Calculated properties

FeW₅Ta₆ [Immm] was studied in r2SCAN, where its nearest neighbours (Ta–Fe) equals 2.75 Å and its nearest neighbours (Ta–W) equals 2.76 Å.

ZnFe₂As₂O₁₀H₂ [P2₁/c] was studied in r2SCAN+U, where its nearest neighbours (H–O) equals 0.98 Å, its nearest neighbours (As–O) equals 1.67 Å, its nearest neighbours (Fe–O) equals 1.91 Å and its nearest neighbours (Zn–O) equals 2.02 Å.

AgIr₂B₂ [I4/mmm] was studied in r2SCAN, where its nearest neighbours (B–B) equals 2.07 Å, its nearest neighbours (Ir–B) equals 2.11 Å and its nearest neighbours (Ir–Ag) equals 2.88 Å.

Within r2SCAN, Sc₄GeN₃ [P6₃/mmc] is found to have a nearest neighbours (Sc–N) of 2.18 Å and a nearest neighbours (Sc–Ge) of 2.87 Å.